First-principles data

crystal  system  functional  remark  d_min(S_ads-W_surf) [Å]
ethanethiol on the clean W(110) surface  coverage 0.88 per nm², intact  vdW-DF2  at best metastable, as a reacted form is lower in r2SCAN+rVV10  2.53